First-principles data

Formula  Space group  Functional  Atomic volume [Å³ per atom]
tetragonal Ca<sub>2</sub>OSe  P4/mmm, #123  PBEsol  20